First-principles data

| Crystal | Space group | Case | Method | Result |
|---|---|---|---|---|
| InSe3 | P1, #1 | absolute temperature 600 K | r2SCAN+rVV10 | κ-weighted median phonon group velocity for transport along the most conductive direction 1.2 km/s; median heat-carrier lifetime in the most thermally conductive direction 6.1 ps |
| PdSeO3 | P2_1/m, #11 | absolute temperature 300 K | r2SCAN+rVV10 | median group velocity of heat-carrying phonons along the direction of lowest thermal conductivity 1.2 km/s; median relaxation time τ of the heat carriers in the most thermally resistive direction 20 ps |